| Crystal | Space group | System | Functional | Remark | Surface energy [J m-2] |
|---|---|---|---|---|---|
| LaSn(010) surface | Cmcm | - | r²SCAN | - | 0.66 |
| Tl2SiO5 | C2/c | (20-1) surface | r²SCAN | - | 0.86 |
| Hf4AsN4Te(121) surface | P2/c | - | r²SCAN | - | 0.87 |
| Bi2CuO4 | P4/ncc | (001) surface | r²SCAN+U+rVV10 | - | 0.65 |
| delafossite LaCuO2(01-12) surface | - | - | r²SCAN | - | 0.60 |
| Ba4Nb2O9 | P321 | (11-20) surface | r²SCAN | - | 0.77 |
| Pt5Ga3 | Cmmm | (221) surface | r²SCAN | - | 1.23 |
| Sr2SnSe3 | P-3m1 | (0001) surface | r²SCAN | - | 0.21 |
| Mn5As3(031) surface | Imm2 | - | r²SCAN | - | 0.63 |
| Ho2InGe2 | P4/mbm | (210) surface | r²SCAN | - | 0.87 |
| Sc2Tc | I4/mmm | (001) surface | r²SCAN | - | 0.80 |
| MnIrB(150) surface | Cmcm | - | r²SCAN | - | 2.16 |
| Ru(N2)2(CN)2(100) surface | Fmm2 | - | r²SCAN | - | 0.02 |
| Mn13Ge2I24(0001) surface | P-31c | - | r²SCAN+U+rVV10 | - | 0.13 |
| double perovskite Ba2NiMoO6(331) surface | - | - | r²SCAN+U | may be polar | 1.17 |
| Ba2SbF(02-21) surface | R-3m | - | r²SCAN+rVV10 | perhaps lowered by a distortion | 0.22 |